Calculated properties

At the PBEsol level, Bi2GeLa in P4/mmm, #123 shows a heat of formation of -0.51 eV atom⁻¹.
At the r²SCAN level, As2La4SSe2 in C2/m, #12 (-1% uniaxial deformation along [010]) shows a longest S–neighbour distance in the first coordination sphere of 2.830 Å and an average transverse strain of 0.205 %.
According to PBEsol, C2CoPu in Amm2, #38 (+2.25% (001) biaxial strain) has a longest Pu–neighbour distance in the first coordination sphere of 3.000 Å and a strain along the (001) plane normal of -1.996 %.
According to AM05, NbO8Ti2V in P2/m, #10 (+1.5% (001) biaxial strain) has a density of states N(E) averaged over approximately EF ± 0.4 eV of 0.320 states/eV per atom, a spin polarization around the Fermi energy of 84.56 % and a largest single-site spin moment (m_max) of 1.610 μ_B.
According to LDA, AlH6Lu in R-3m, #166 (at p = 6 GPa) has a CBM effective mass of 0.26 mₑ.
According to HSE06, Bi2SbSc6Te3 in C2/m, #12 (-4.5% (001) biaxial strain) has a density of states N(E) averaged over approximately EF ± 0.4 eV of 0.418 states/eV per atom, a strain energy Es of 33.92 meV/atom and an average in-plane stress (σxx + σyy)/2 (tensile > 0) of -4.772 GPa.
According to LDA, Cu3AsTe4 in Pmn21 has a density of states N(E) averaged over approximately EF ± 0.4 eV of 0.447 states/eV per atom.
According to HSE06+D3(BJ), C2H7ClN4O5 in P21/c, #14 (at p = 6 GPa) (remark: without LO-TO splitting) has a highest optical phonon frequency at Γ of 3717 cm^-1.
At the HSE06 level, ZrSn3S7Te in P3m1 (-1.6% uniaxial strain along [1-100]) shows a density of states N(E) averaged over approximately EF ± 0.4 eV of 0.124 states/eV per atom.
According to MACE-MPA-0 (machine-learned potential), B4Co3Fe in Pmm2, #25 (remark: without LO-TO splitting) has a highest optical phonon frequency at Γ of 716 cm^-1.
According to PBEsol, Co3Cu3Pt in R3m, #160 has a density of states N(E) averaged over approximately EF ± 0.2 eV of 1.000 states/eV per atom, a spin polarization around the Fermi energy of -67.40 % and a largest single-site spin moment (m_max) of 1.689 μ_B.
At the r²SCAN level, Pt7Pd2 in P-31m shows a density of states N(E) averaged over approximately EF ± 0.2 eV of 1.775 states/eV per atom.
At the r²SCAN level, Nb3Ta2Mo2 in R-3m shows a bulk modulus of 207 GPa.
According to MACE-MPA-0 (machine-learned potential), Au3V in Pm-3m, #221 has a lowest zone-center optical phonon frequency (negative if imaginary) of 64.76 cm^-1.
At the r²SCAN level, Co4CuSe8 in F-43m, #216 shows a heat of formation of -0.34 eV atom⁻¹.
According to PET-OMat-S (machine-learned potential), Co7CuTa3Ti in P3m1, #156 (remark: without LO-TO splitting) has a highest optical phonon frequency at Γ of 358 cm^-1.
According to PBEsol, Sr3WO6 in C2/m has a photon energy at which the absorption coefficient reaches 10 μm⁻¹ of 3.562 eV, a reflectance R at λ = 589 nm of 15.86 %, a refractive index at 589 nm of 2.323, an extinction coefficient at 589 nm of 0.000, a refractive index at 193 nm of 2.065 and an extinction coefficient at 193 nm of 0.390.
At the PBEsol level, Co4IrTi in F-43m, #216 (-1.2% uniaxial deformation along [001]) shows a density of 11.28 g/cm^3, an average nearest-neighbour interatomic distance of 2.433 Å, a shortest Ti–neighbor distance in the first coordination shell of 2.691 Å, a longest Ti–neighbour distance in the first coordination sphere of 2.833 Å and an average transverse strain of 0.400 %.
According to mBJ, AlIn2Sb3 in Cm, #8 has a directionally averaged hole effective mass (harmonic mean) of 0.173 mₑ.
Measurements on GaAs (zincblende, F-43m) find a density of 5.32 g/cm³ (300 K). At the r²SCAN level, SC16 gallium(III) arsenide shows a cell parameter a of 6.961 Å, a density of 5.696 g/cm^3 and an average nearest-neighbour interatomic distance of 2.415 Å.
According to HSEsol, RhSbS in Pmn21 (+1.5% uniaxial strain along [100]) has a calculated band gap of 0.60 eV.
According to PBEsol, AuScSe3Sr in P21/m, #11 has a mean atomic volume of 23.2 Å3/atom.
At the SCAN+rVV10 level, Al5Cr in P-62m, #189 shows a magnetic moment per atom of 0.28 μB per atom.
According to r²SCAN, HfSi4TiW2 in Pmmm, #47 has a cell parameter a of 3.377 Å, a b of 4.518 Å, a cell length c of 7.847 Å, a density of 9.799 g/cm^3 and an average nearest-neighbour interatomic distance of 2.567 Å.